DFT results

At the r2SCAN+rVV10 level, BiAgSrTe$_{3}$ (space group P2$_{1}$/m, #11) shows a tellurium 5s band centre (filled states only, valence band top at zero) of -10.77 eV, a Te 5p electron count per atom (filled states) of 4.8 and a tellurium 5p band centre (filled states only, valence band top at zero) of -2.25 eV.

According to r2SCAN+U, cerium sesquioxide (Ce$_{2}$O$_{3}$) (space group Ia-3, #206) has a conduction-band density-of-states effective mass of 0.49 m_0, a CB effective density of states at room temperature of 8.6e+18 cm⁻³, an energy distance to the next-lowest conduction band with the same spin orientation of 0.37 eV, an energy offset to the CBM of the other spin channel of 0.21 eV, a m$_{dh}$* of 28 m_0 and a valence-band effective DOS at room temperature of 3.7e+21 cm⁻³.

According to r2SCAN+rVV10, C$_{7}$H$_{7}$BrO (space group P2$_{1}$, #4) has an EFG V$_{zz}$ (O) of -15.7 ×10²¹ V/m², an EFG asymmetry parameter η at the O site of 0.96, an abs(C$_{Q}$) for O of 9.70 MHz, a highest ν$_{NQR}$(O) of 2.58 MHz, an EFG V$_{zz}$ (Br) of 72.6 ×10²¹ V/m² and an EFG asymmetry parameter η at the Br site of 0.10.

At the r²SCAN level, AlAu$_{2}$V$_{9}$ (space group Pmmm, #47) shows a magnetization of 0.010 T and a P(E$_{F}$) of 2 %.

According to r²SCAN, Sr2YS3 (space group P-3m1) has a L* value of 27, a CIELAB a* of 28, a CIELAB b* of -12 and a chroma in the CIE L*a*b* colour space of 31.

According to r²SCAN, Ni2Pt6Ga (space group C2/m) has a partial DOS of Ni 3d states at E$_{F}$ per eV and Ni atom of 0.87, a partial DOS of Pt 5d states at E$_{F}$ per eV and Pt atom of 0.52, a partial DOS of Ga 4s states at E$_{F}$ per eV and Ga atom of 0.073 and a partial DOS of Ga 4p states at E$_{F}$ per eV and Ga atom of 0.13.

At the r2SCAN+rVV10 level, TiTaTe4 (space group P2/m) shows an elastic constant C$_{46}$ of 5.7 GPa.

According to r²SCAN, PdGeRuO$_{6}$ (space group P4$_{2}$nm, #102) has a largest magnetic moment from the spin density integrated over an atomic sphere of 1.06 μB and a stabilization energy of the best altermagnetic state over the best competing magnetic state of -3.3 meV per magnetic atom.

According to r2SCAN+rVV10, Tl$_{2}$HgTe (space group R-3m, #166) has an EFG V$_{zz}$ (Tl) of 7.52 ×10²¹ V/m², an EFG asymmetry parameter η at the Tl site of 0.02, an EFG V$_{zz}$ (Te) of -16.2 ×10²¹ V/m² and an EFG asymmetry parameter η at the Te site of 0.01.

According to r²SCAN, GaNi$_{3}$La$_{3}$ (space group Cmcm, #63) has a free-carrier plasma energy without interband screening of 2.74 eV, a smallest principal Drude plasma energy ħω_p of 2.38 eV, a lowest plasmon energy of 12.18 eV, a plasmonic quality factor −ε$_{1}$/ε$_{2}$ at 633 nm of 0.17, an α$_{s}$ (opaque sample) of 38 % and a visible transmittance T$_{vis}$ at a film thickness of 10 nm of 22 %.

At the r2SCAN+U level, Tutton salt Rb$_{2}$Co(SO$_{4}$)$_{2}$·6H$_{2}$O shows a theoretical minimum direct band gap of 4.04 eV.

According to r2SCAN+rVV10, C11H8Cl4N3ORe (space group P-1) has a Re 5d electron count per atom (filled states) of 4.6, a rhenium 5d band centre (filled states only, valence band top at zero) of -4.48 eV, a C 2p electron count per atom (filled states) of 2.7, a carbon 2p band centre (filled states only, valence band top at zero) of -5.35 eV, an O 2p electron count per atom (filled states) of 4.4 and an oxygen 2p band centre (filled states only, valence band top at zero) of -5.14 eV.

At the r²SCAN level, Pd5Cu3 (space group Fmmm) shows an ε″ (interband, 3 eV) of 9.7 and an ε″ (interband, 5 eV) of 6.3.

At the r²SCAN level, MoWNb (space group I4mm, #107) shows a Fermi-level density of states g(E$_{F}$) in the presence of SOC of 0.37 per eV per atom.

At the r²SCAN level, Nb$_{3}$RhTe$_{6}$ (space group P6$_{3}$22, #182) shows a L* value of 70, a CIELAB a* of 2, a CIELAB b* of -4 and a chroma in the CIE L*a*b* colour space of 5.

According to r²SCAN, Pt$_{2}$EuCeGe$_{4}$ (space group Amm2, #38) has a maximum ρλ over the transport axes of 44.4 ×10⁻¹⁶ Ω m².